Simulation summary

| Compound | System | Functional | Remark | Result |
|---|---|---|---|---|
| gaseous OsI2 | name: osmium diiodide | ωB97M-V//ωB97X-D3(BJ) | - | ΔE_relax (cation, neutral geometry → cation geometry) -0.09 eV; E(anion//anion) − E(anion//neutral) -0.07 eV |
| gaseous Mo(iPrCp)2H2 | name: dihydridobis(isopropylcyclopentadienyl)molybdenum | ωB97M-V//ωB97X-D3(BJ) | - | ΔE_relax (cation, neutral geometry → cation geometry) -0.18 eV |
| gaseous StBu | name: tert-butanethiyl radical | ωB97M-V//ωB97X-D3(BJ) | - | energy change of the cation on relaxation from the neutral geometry (with rearrangement) -2.49 eV; E(anion//anion) − E(anion//neutral) -0.06 eV |
| gaseous MoH2Cl4 | name: tetrachlorodihydridomolybdenum | ωB97M-V//ωB97X-D3(BJ) | the neutral has a lower form | energy of the optimised cation (weakly bound fragments) relative to the cation at the neutral geometry -3.06 eV; energy of the rearranged anion minimum relative to the vertically formed anion -0.79 eV |
| gaseous Fe(CO)2(NO) | name: dicarbonyl(nitrosyl)iron | ωB97M-V//ωB97X-D3(BJ) | spin-contaminated | ΔE_relax (cation, neutral geometry → cation geometry) -0.54 eV |
| gaseous BHFCl | name: chlorofluoroborane | ωB97M-V//ωB97X-D3(BJ) | - | ΔE_relax (cation, neutral geometry → cation geometry) -0.34 eV |
| gaseous Nb(NtBu)H2 | name: (tert-butylimido)dihydridoniobium | ωB97M-V//ωB97X-D3(BJ) | a ground state's spin is unsure | energy change of the cation on relaxation from the neutral geometry (with rearrangement) -0.44 eV |
| gaseous ZrF2Cl2 | name: dichlorodifluorozirconium | ωB97M-V//ωB97X-D3(BJ) | - | ΔE_relax (cation, neutral geometry → cation geometry) -0.85 eV; E(anion//anion) − E(anion//neutral) -0.85 eV |
| gaseous Mo(OH) | name: hydroxomolybdenum | ωB97M-V//ωB97X-D3(BJ) | - | ΔE_relax (cation, neutral geometry → cation geometry) -0.08 eV; E(anion//anion) − E(anion//neutral) -0.03 eV |
| gaseous GeCl3(OSiH3) | name: trichloro(siloxy)germane | ωB97M-V//ωB97X-D3(BJ) | the ion is at best metastable | ΔE_relax (cation, neutral geometry → cation geometry) -0.97 eV |
| gaseous MoHCl | name: chlorohydridomolybdenum | ωB97M-V//ωB97X-D3(BJ) | - | energy change of the cation on relaxation from the neutral geometry (with rearrangement) -0.62 eV; E(anion//anion) − E(anion//neutral) -0.69 eV |
| gaseous GaMe2(dmp) | name: (3-dimethylaminopropyl)dimethylgallium | ωB97M-V//ωB97X-D3(BJ) | - | ΔE_relax (cation, neutral geometry → cation geometry) -1.05 eV |
| gaseous Rh(iPr-amd)(CO) | name: carbonyl(N,N'-diisopropylacetamidinato)rhodium | ωB97M-V//ωB97X-D3(BJ) | - | ΔE_relax (cation, neutral geometry → cation geometry) -0.33 eV; E(anion//anion) − E(anion//neutral) -0.44 eV |
| gaseous Nb(NtBu)H3 | name: (tert-butylimido)trihydridoniobium | ωB97M-V//ωB97X-D3(BJ) | - | energy change of the cation on relaxation from the neutral geometry (with rearrangement) -2.42 eV; E(anion//anion) − E(anion//neutral) -0.37 eV |
| gaseous Zr(NMe2)(OH)3 | name: (dimethylamido)trihydroxozirconium | ωB97M-V//ωB97X-D3(BJ) | - | ΔE_relax (cation, neutral geometry → cation geometry) -0.69 eV |
| gaseous Ga(NCO) | name: (isocyanato)gallium | ωB97M-V//ωB97X-D3(BJ) | - | ΔE_relax (cation, neutral geometry → cation geometry) -0.61 eV; E(anion//anion) − E(anion//neutral) -0.12 eV |
| gaseous SiH3(SMe) | name: (methanethiolato)silane | ωB97M-V//ωB97X-D3(BJ) | - | ΔE_relax (cation, neutral geometry → cation geometry) -0.25 eV |
| gaseous B2Cl4 | name: diboron tetrachloride | ωB97M-V//ωB97X-D3(BJ) | - | ΔE_relax (cation, neutral geometry → cation geometry) -0.74 eV; E(anion//anion) − E(anion//neutral) -1.57 eV |
| gaseous AsHMe | name: hydrido(methyl)arsenic | ωB97M-V//ωB97X-D3(BJ) | - | ΔE_relax (cation, neutral geometry → cation geometry) -0.06 eV; E(anion//anion) − E(anion//neutral) -0.04 eV |
| gaseous RuOF4 | name: tetrafluorooxoruthenium | ωB97M-V//ωB97X-D3(BJ) | - | ΔE_relax (cation, neutral geometry → cation geometry) -0.21 eV |
| gaseous SnF3Cl | name: chlorotrifluorotin | ωB97M-V//ωB97X-D3(BJ) | - | ΔE_relax (cation, neutral geometry → cation geometry) -0.79 eV; E(anion//anion) − E(anion//neutral) -1.13 eV |
| gaseous TaO2 | name: tantalum dioxide | ωB97M-V//ωB97X-D3(BJ) | - | ΔE_relax (cation, neutral geometry → cation geometry) -0.09 eV; E(anion//anion) − E(anion//neutral) -0.03 eV |
| gaseous InEt2(hmds) | name: (bis(trimethylsilyl)amido)diethylindium (INCA-1) | ωB97M-V//ωB97X-D3(BJ) | - | ΔE_relax (cation, neutral geometry → cation geometry) -0.54 eV |
| gaseous Fe(C2H4)(CO)4 | name: tetracarbonyl(ethylene)iron | ωB97M-V//ωB97X-D3(BJ) | - | ΔE_relax (cation, neutral geometry → cation geometry) -0.90 eV |
| gaseous InF2Br | name: bromodifluoroindium | ωB97M-V//ωB97X-D3(BJ) | - | ΔE_relax (cation, neutral geometry → cation geometry) -0.66 eV; E(anion//anion) − E(anion//neutral) -1.15 eV |
| gaseous Mo(O)Et | name: ethyloxomolybdenum | ωB97M-V//ωB97X-D3(BJ) | a ground state's spin is unsure | energy change of the cation on relaxation from the neutral geometry (with rearrangement) -0.22 eV; E(anion//anion) − E(anion//neutral) -0.32 eV |
| gaseous MoS | name: molybdenum monosulfide | ωB97M-V//ωB97X-D3(BJ) | spin-contaminated | ΔE_relax (cation, neutral geometry → cation geometry) -0.05 eV |
| gaseous Rh(OH)3 | name: trihydroxorhodium | ωB97M-V//ωB97X-D3(BJ) | - | ΔE_relax (cation, neutral geometry → cation geometry) -0.26 eV; E(anion//anion) − E(anion//neutral) -1.28 eV |
| gaseous IrI(CO)2 | name: dicarbonyliodoiridium | ωB97M-V//ωB97X-D3(BJ) | - | ΔE_relax (cation, neutral geometry → cation geometry) -0.40 eV; E(anion//anion) − E(anion//neutral) -0.41 eV |
| gaseous InMe(OH2) | name: aqua(methyl)indium | ωB97M-V//ωB97X-D3(BJ) | - | ΔE_relax (cation, neutral geometry → cation geometry) -0.34 eV |
| gaseous B(vinyl)Cl2 | name: dichloro(vinyl)borane | ωB97M-V//ωB97X-D3(BJ) | - | ΔE_relax (cation, neutral geometry → cation geometry) -0.54 eV; E(anion//anion) − E(anion//neutral) -0.26 eV |
| gaseous Hf(NH3) | name: amminehafnium | ωB97M-V//ωB97X-D3(BJ) | - | ΔE_relax (cation, neutral geometry → cation geometry) -0.10 eV |